Computed values

the gas-phase protolysis W(NH2)2F4 + NH3 → W(NH2)3F3 + HF
functional: transition-state theory with Eckart tunneling on PW6B95-D3(BJ)//ωB97X-D3(BJ)
remark: the same calculation in ωB97M-V missed its lab check on rates
log10(k∞/cm³ molecule⁻¹ s⁻¹) at 100 °C: -25.1
log10(k∞/cm³ molecule⁻¹ s⁻¹) at 200 °C: -22.9
log10(k∞/cm³ molecule⁻¹ s⁻¹) at 300 °C: -21.4
log10(k∞/cm³ molecule⁻¹ s⁻¹) at 400 °C: -20.3

gas-phase formation of MoO2FI and SiH2FI from MoO2F2 and SiH2I2 via ligand exchange
functional: transition-state theory with Eckart tunneling on CCSD(T)//ωB97X-D3(BJ)
remark: not checked against measurements; its basis overbinds saddles with such heavy atoms, so the barrier is probably too low
log10(k∞/cm³ molecule⁻¹ s⁻¹) at 100 °C: -19.5
log10(k∞/cm³ molecule⁻¹ s⁻¹) at 200 °C: -18.6
log10(k∞/cm³ molecule⁻¹ s⁻¹) at 300 °C: -17.9
log10(k∞/cm³ molecule⁻¹ s⁻¹) at 400 °C: -17.5

gas-phase reaction SiF4 + CH3SH → SiF3SCH3 + HF
functional: transition-state theory with Eckart tunneling on CCSD(T)//ωB97X-D3(BJ)
remark: the same calculation in ωB97M-V missed its lab check on rates
log10(k∞/cm³ molecule⁻¹ s⁻¹) at 100 °C: -37.8
log10(k∞/cm³ molecule⁻¹ s⁻¹) at 200 °C: -32.7
log10(k∞/cm³ molecule⁻¹ s⁻¹) at 300 °C: -29.4
log10(k∞/cm³ molecule⁻¹ s⁻¹) at 400 °C: -27.0

formation of RuH(CH2CHCH2)2(CH3O) from Ru(CH2CHCH2)2 and CH3OH by gas-phase oxidative addition
functional: transition-state theory with Eckart tunneling on PW6B95-D3(BJ)//ωB97X-D3(BJ)
remark: the same calculation in ωB97M-V missed its lab check on rates; may be far slower at low pressure
log10(k∞/cm³ molecule⁻¹ s⁻¹) at 100 °C: -19.5
log10(k∞/cm³ molecule⁻¹ s⁻¹) at 200 °C: -18.5
log10(k∞/cm³ molecule⁻¹ s⁻¹) at 300 °C: -17.8
log10(k∞/cm³ molecule⁻¹ s⁻¹) at 400 °C: -17.2

gas-phase reaction Ga(C2H5)2(OH) + H2O → Ga(C2H5)(OH)2 + C2H6
functional: transition-state theory with Eckart tunneling on ωB97M-V//ωB97X-D3(BJ)
remark: this method missed its lab check on rates
log10(k∞/cm³ molecule⁻¹ s⁻¹) at 100 °C: -21.0
log10(k∞/cm³ molecule⁻¹ s⁻¹) at 200 °C: -19.5
log10(k∞/cm³ molecule⁻¹ s⁻¹) at 300 °C: -18.5
log10(k∞/cm³ molecule⁻¹ s⁻¹) at 400 °C: -17.7

gas-phase protolysis TiH(CH3)Cp2 + H2 → TiH2Cp2 + CH4
functional: transition-state theory with Eckart tunneling on ωB97M-V//ωB97X-D3(BJ)
remark: this method missed its lab check on rates; part of the path wasn't followed, so the barrier may be higher
log10(k∞/cm³ molecule⁻¹ s⁻¹) at 100 °C: -20.1
log10(k∞/cm³ molecule⁻¹ s⁻¹) at 200 °C: -18.7
log10(k∞/cm³ molecule⁻¹ s⁻¹) at 300 °C: -17.8
log10(k∞/cm³ molecule⁻¹ s⁻¹) at 400 °C: -17.2

the gas-phase ligand exchange Cu(P(CH3)3)Cp + Al(CH3)3 → Cu(P(CH3)3)(CH3) + Al(CH3)2Cp
functional: transition-state theory with Eckart tunneling on PW6B95-D3(BJ)//ωB97X-D3(BJ)
remark: not checked against measurements; in ωB97M-V at 300 °C it's limited by the products' separation, so only an upper bound; overstated, as the saddle lies below the reactants
log10(k∞/cm³ molecule⁻¹ s⁻¹) at 100 °C: -17.6
log10(k∞/cm³ molecule⁻¹ s⁻¹) at 200 °C: -15.8
log10(k∞/cm³ molecule⁻¹ s⁻¹) at 300 °C: -14.7
log10(k∞/cm³ molecule⁻¹ s⁻¹) at 400 °C: -13.9

gas-phase reaction Hf(CH3O)(MeCp)2(CH3) + Si(O)(OSiH3)2 → Hf(OSi(OSiH3)2(cyclo[C(CH3)CHCHCHCH]))(CH3O)(MeCp)(CH3), second reactant: a molecular model of a silanone, which is an Si=O; surface modeled: silica
functional: transition-state theory with Eckart tunneling on PBE0-D3(BJ)//ωB97X-D3(BJ)
remark: not checked against measurements
log10(k∞/cm³ molecule⁻¹ s⁻¹) at 100 °C: -18.6
log10(k∞/cm³ molecule⁻¹ s⁻¹) at 200 °C: -18.1
log10(k∞/cm³ molecule⁻¹ s⁻¹) at 300 °C: -17.7
log10(k∞/cm³ molecule⁻¹ s⁻¹) at 400 °C: -17.4

the gas-phase oxidative addition Rh(CH2CHCH2)(CO)2 + SiH4 → RhH(CH2CHCH2)(SiH3)(CO)2
functional: transition-state theory with Eckart tunneling on CCSD(T)//ωB97X-D3(BJ)
remark: the same calculation in ωB97M-V missed its lab check on rates; a lower saddle may exist; part of the path wasn't followed, so the barrier may be higher; may be far slower at low pressure; its basis overbinds saddles with such heavy atoms, so the barrier is probably too low
log10(k∞/cm³ molecule⁻¹ s⁻¹) at 100 °C: -14.8
log10(k∞/cm³ molecule⁻¹ s⁻¹) at 200 °C: -14.5
log10(k∞/cm³ molecule⁻¹ s⁻¹) at 300 °C: -14.3
log10(k∞/cm³ molecule⁻¹ s⁻¹) at 400 °C: -14.1

vapor-phase protolysis WOF4 + CH3CH(CH3)OH -> WO(CH3CH(CH3)O)F3 + HF
functional: transition-state theory with Eckart tunneling on r²SCAN-D4//ωB97X-D3(BJ)
remark: the same calculation in ωB97M-V missed its lab check on rates; overstated, as the saddle lies below the reactants
log10(k∞/cm³ molecule⁻¹ s⁻¹) at 100 °C: -13.4
log10(k∞/cm³ molecule⁻¹ s⁻¹) at 200 °C: -13.8
log10(k∞/cm³ molecule⁻¹ s⁻¹) at 300 °C: -14.0
log10(k∞/cm³ molecule⁻¹ s⁻¹) at 400 °C: -14.2

gas-phase addition reaction of WOF4 with HBr giving W(OH)BrF4
functional: transition-state theory with Eckart tunneling on CCSD(T)//ωB97X-D3(BJ)
remark: not checked against measurements; may be far slower at low pressure; its basis overbinds saddles with such heavy atoms, so the barrier is probably too low
log10(k∞/cm³ molecule⁻¹ s⁻¹) at 100 °C: -26.0
log10(k∞/cm³ molecule⁻¹ s⁻¹) at 200 °C: -23.3
log10(k∞/cm³ molecule⁻¹ s⁻¹) at 300 °C: -21.5
log10(k∞/cm³ molecule⁻¹ s⁻¹) at 400 °C: -20.2

the gas-phase protolysis NiCl2 + CH3C(O)OH → Ni(CH3C(O)O)Cl + HCl
functional: transition-state theory with Eckart tunneling on r²SCAN-D4//ωB97X-D3(BJ)
remark: the same calculation in ωB97M-V missed its lab check on rates; overstated, as the saddle lies below the reactants
log10(k∞/cm³ molecule⁻¹ s⁻¹) at 100 °C: -9.6
log10(k∞/cm³ molecule⁻¹ s⁻¹) at 200 °C: -9.7
log10(k∞/cm³ molecule⁻¹ s⁻¹) at 300 °C: -9.9
log10(k∞/cm³ molecule⁻¹ s⁻¹) at 400 °C: -10.2

formation of RhH2(SiH3)(PF3)3 from RhH(PF3)3 and SiH4 by gas-phase oxidative addition
functional: transition-state theory with Eckart tunneling on ωB97M-V//ωB97X-D3(BJ)
remark: this method missed its lab check on rates; a far lower saddle may exist; overstated, as the saddle lies below the reactants; may be far slower at low pressure
log10(k∞/cm³ molecule⁻¹ s⁻¹) at 100 °C: -9.5
log10(k∞/cm³ molecule⁻¹ s⁻¹) at 200 °C: -9.9
log10(k∞/cm³ molecule⁻¹ s⁻¹) at 300 °C: -10.5
log10(k∞/cm³ molecule⁻¹ s⁻¹) at 400 °C: -10.9

SiH2I2 + CF3 → SiHI2 + CHF3 (abstraction, gas phase)
functional: transition-state theory with Eckart tunneling on PW6B95-D3(BJ)//ωB97X-D3(BJ)
log10(k∞/cm³ molecule⁻¹ s⁻¹) at 100 °C: -14.3
log10(k∞/cm³ molecule⁻¹ s⁻¹) at 200 °C: -14.1
log10(k∞/cm³ molecule⁻¹ s⁻¹) at 300 °C: -14.0
log10(k∞/cm³ molecule⁻¹ s⁻¹) at 400 °C: -13.8

gas-phase reaction V(N(CH3)2)4 + CH3OH → V(N(CH3)2)3(CH3O) + HN(CH3)2
functional: transition-state theory with Eckart tunneling on PBE0-D3(BJ)//ωB97X-D3(BJ)
remark: the same calculation in ωB97M-V missed its lab check on rates
log10(k∞/cm³ molecule⁻¹ s⁻¹) at 100 °C: -17.3
log10(k∞/cm³ molecule⁻¹ s⁻¹) at 200 °C: -16.8
log10(k∞/cm³ molecule⁻¹ s⁻¹) at 300 °C: -16.4
log10(k∞/cm³ molecule⁻¹ s⁻¹) at 400 °C: -16.2

the gas-phase oxidative addition Pt(CH3)2(CO)2 + H2O → PtH(CH3)2(OH)(CO)2
functional: transition-state theory with Eckart tunneling on ωB97M-V//ωB97X-D3(BJ)
remark: this method missed its lab check on rates; may be far slower at low pressure
log10(k∞/cm³ molecule⁻¹ s⁻¹) at 100 °C: -54.1
log10(k∞/cm³ molecule⁻¹ s⁻¹) at 200 °C: -45.6
log10(k∞/cm³ molecule⁻¹ s⁻¹) at 300 °C: -40.0
log10(k∞/cm³ molecule⁻¹ s⁻¹) at 400 °C: -36.0